Simulation summary

r²SCAN+SOC predicts that the (11-20) surface of Sc4PtAu2Zn [#166] (t_film = 7.0 Å) has a work function φ of 3.68 eV. HSE06 gives Zr-site Nb (8-fold site) in Zr5MnSb3 [#193] (1 in every 20 substituted) a substitutional energy of 0.77 eV. r²SCAN predicts that Ga2GeO5 [Pnnm] has a cell parameter a of 8.131 Å, a b of 8.297 Å, a unit-cell parameter c of 5.863 Å, a crystal density of 4.904 g/cm³, a mean distance to the closest neighbouring atom of 1.811 Å and an average distance between Ga and its 5 nearest neighbours of 1.952 Å. Experimentally, it has a density of 4.98 g/cm³. r²SCAN+rVV10 gives LaBiO2IBr [#44] a m_h* (harmonic average over directions) of 1.330 m_e and a median optical transition energy of 6.214 eV. HSE06 predicts that the (001) surface of Au5Ag6Sn [Immm] (18.4 Å film) (remark: doubtful) has an electronic density of states near the Fermi level (within about 0.2 eV) of 0.263 states/eV per atom. LDA predicts that the (110) surface of NaTaN2 [I-42d] (11.3 Å film) has a CBM depth below vacuum of 3.26 eV. r²SCAN+rVV10 predicts that parkerite-type Ni3Bi2Se2 has an electronic density of states near the Fermi level (within about 0.4 eV) of 0.330 states/eV per atom. PET-OMat-S (machine-learned potential) predicts that the (110) surface of YbHg [Pm-3m] (7.8 Å film) has a surface formation energy of 0.84 J m⁻².